DFT results

Calculations on GaGe2As [R3m] with r2SCAN yield an average volume per atom of 23 A^3/atom.
Calculations on Ga2ZrO5 [P2/c] with r2SCAN yield a net magnetization of 0.0 μB/atom.
Calculations on Th2PTe [R-3m] with r2SCAN+rVV10 yield a compression modulus of 92 GPa.
With r2SCAN, we obtain for Sr2Zn2SiN4 [P-1] a formation energy from the elements of -0.7 eV/atom.
Calculations on Nb4Rh3B6 [Cc] with r2SCAN yield a theoretical density of 8.55 g/cc, an E_coh per atom of 6.74 eV/atom and a density of states at the Fermi energy of 0.541 per eV per atom.
Calculations on the gallium tantalum oxide Ga2TaO5 [P1] with r2SCAN yield a calculated Eg of 3.2 eV.
Calculations on AgMoPO4F2 [P-1] with r2SCAN+rVV10 yield a formation energy from the elements of -2.1 eV/atom.
Calculations on cesium dibromoiodide [Pnma] with G0W0 with the Bethe-Salpeter equation (from r2SCAN) yield a calculated optical band gap (G0W0-BSE) of 2.67 eV, a lowest direct exciton energy (G0W0+BSE) of 2.69 eV and a calculated exciton binding energy included in the optical gap of 1.62 eV.
With r2SCAN, we obtain for Cu2Al2O5 [Pna21] a net magnetization of 0.0 μB/atom.
Calculations on Hf2MoMn3 [P63/mmc] with r2SCAN yield a net magnetization of 0.0 μB/atom.
Calculations on the zinc gallium selenide ZnGaSe2 [I-42m] with r2SCAN+rVV10 yield a formation energy from the elements of -0.5 eV/atom.
Calculations on ZrIrSb [F-43m] with the RPA on the bulk modulus (on r2SCAN's orbitals) yield a RPA bulk modulus of 164 GPa.